Simulation summary

O vacancy near the amorphous HfO2/amorphous In3GaZn2O8 interface, mixed In/Zn coordination (3 In, 1 Zn), 4.0 Å inside a-In3GaZn2O8 from interface 1 / r²SCAN (remark: one site in one model; shallow levels aren't counted; the defect moves or rebonds away from this site; a lower structure may be missing) / equilibrium charge state over the entire bandgap of amorphous In3GaZn2O8 2 e
amorphous InGaZnO4 (cooled at 3 K/ps), In atom (neighbours O at 2.07, 2.13, 2.19, 2.22, 2.25 and 2.36 Å; nearest metal Ga at 3.17 Å; 2.63 Å from the defect) at interstitial H (charge +1; as a hydroxyl; nearest metals Zn at 2.4 Å, In at 2.6 Å, In at 2.7 Å, In at 2.8 Å and In at 2.8 Å) / LAK ΔSCF on r2SCAN geometries (remark: not checked against measurements; a learned potential made the glass; without the cell's charged background, about 0.2 eV higher per unit of positive charge) / core-electron binding energy shift ΔCEBE of In 3d from the In mean in the defect-free film -0.05 eV